{"compound": "LaScPt2Ga2", "space_group": "P-3m1", "method": "r²SCAN", "mass density [g cm⁻³]": 9.898, "average nearest-neighbor distance [Å]": 2.740, "a-axis lattice constant [Å]": 4.426, "unit cell dimension c [Å]": 7.054, "mean La-site bond distance (CN = 14) [Å]": 3.350}
{"compound": "CsAlC2S6", "space_group": "R-3", "method": "r²SCAN", "a-axis lattice constant [Å]": 5.786, "unit cell dimension c [Å]": 25.38, "mass density [g cm⁻³]": 2.548, "average nearest-neighbor distance [Å]": 1.966}
{"compound": "Cd6ZnSe7", "space_group": "R3m", "method": "GGA-PBEsol", "conduction-band effective mass [mₑ]": 0.05}
{"compound": "MgZn2In2Se6", "space_group": "P1", "method": "r²SCAN", "frequency of the lowest Γ-point optical mode (negative values denote imaginary frequencies) [1/cm]": 46.49}